Simulation summary

clean Ge(111)-2x2, adatom model, reaction Si3H8(g) → SiH(SiH3)2* + H* (dissociative adsorption; SiH(SiH3)2 goes to the Ge rest atom and H to the Ge adatom) at an adatom and the nearest rest atom (bare Ge and bare Ge), surface cell area 1.66 nm² by RPBE//r²SCAN+rVV10 (remark: not checked against measurements) -> ΔE_ads before reaction (negative if bound) 0.26 eV, reaction energy from separated reactants to product 0.80 eV
(101) surface of α-cristobalite SiO₂ with a single-silanol density of 4.9 nm⁻², etch step (*O)3Si(NH2) + HCl(g) → (*O)2SiCl(NH2) + *OH (HCl breaking the Si-O back bond), 1.63 nm² supercell by HSE06-D3(BJ)//r²SCAN+rVV10 with a ωB97M-V cluster correction (remark: not checked against measurements; a proton is already shared or passed in the adsorbed state) -> energy of adsorption before reaction (negative = favourable) -0.74 eV